Calculated properties

Calculations on Sc2IrAl3 (R-3m) with r2SCAN yield a magnitude of the Ir quadrupole coupling constant of 102 MHz and a max. NQR freq. (Ir) of 50.9 MHz. With r2SCAN, we obtain for ScIr2Ga (P4/mmm) a magnitude of the Ir quadrupole coupling constant of 288 MHz and a max. NQR freq. (Ir) of 144 MHz.